Calculated properties

With r2SCAN, we obtain for the (310) surface of MgSc2S4 [Fd-3m] an E_surf of 0.78 J/m^2.
With r2SCAN, we obtain for Hf2Ti3C4(201) surface [C2/m] an E_surf of 2.51 J/m^2.
Calculations on the (311) surface of ScNi4In [F-43m] (no spin) with r2SCAN yield an E_surf of 1.92 J/m^2.
Calculations on LiRa3Ti5Ta3O21(112) surface [Cmc21] with r2SCAN yield an E_surf of 1.05 J/m^2.
Calculations on the (111) surface of NbRh7 [Fm-3m] with r2SCAN yield an E_surf of 2.25 J/m^2.
Calculations on LiCu2O2(001) surface [Pnma] with r2SCAN+rVV10 yield an E_surf of 0.55 J/m^2.
Calculations on Li6ZnGe2(110) surface [C2/m] with r2SCAN yield an E_surf of 0.53 J/m^2.
With r2SCAN, we obtain for beta-Ge3N4(11-20) surface an E_surf of 1.62 J/m^2.
Calculations on MoAl5(11-20) surface [R-3c] with r2SCAN yield an E_surf of 1.47 J/m^2.
With r2SCAN+rVV10, we obtain for the (100) surface of La2Y2O [P4/mmm] an E_surf of 1.05 J/m^2.
Calculations on HfAsTe(011) surface [Immm] with r2SCAN+rVV10 yield an E_surf of 0.57 J/m^2.
With r2SCAN, we obtain for UNi8(301) surface [I4/mmm] (spin-restricted) an E_surf of 1.92 J/m^2.
With r2SCAN+rVV10, we obtain for InPF6(11-20) surface [R-3] an E_surf of 0.18 J/m^2.
Calculations on NdRhGe3(110) surface [I4mm] with r2SCAN yield an E_surf of 1.13 J/m^2.
Calculations on the (211) surface of Rh6In2Si [Fm-3m] with r2SCAN yield an E_surf of 1.59 J/m^2.
Calculations on CaMg4Ir(100) surface [Pmma] with PBEsol yield an E_surf of 0.84 J/m^2.
Calculations on the (001) surface of Gd2BiO2 [I4/mmm] with r2SCAN yield an E_surf of 1.03 J/m^2.
With r2SCAN, we obtain for KInAl2Te4(110) surface [I422] (remark: may be polar) an E_surf of 0.57 J/m^2.
Calculations on the (110) surface of CaSnN2 [Pna21] with r2SCAN (remark: may be polar) yield an E_surf of 1.41 J/m^2.
With r2SCAN, we obtain for the (103) surface of SrIr2GaSi [P4/nmm] an E_surf of 1.35 J/m^2.
With r2SCAN, we obtain for CuMgInTe3(301) surface [C2221] an E_surf of 0.41 J/m^2.
With r2SCAN, we obtain for Ti3MnB4(111) surface [Pmmm] an E_surf of 2.94 J/m^2.
Calculations on AgCuHgSiTe4(101) surface [I-4] with r2SCAN yield an E_surf of 0.28 J/m^2.
With r2SCAN, we obtain for SrNb8O14(100) surface [Pbam] an E_surf of 1.41 J/m^2.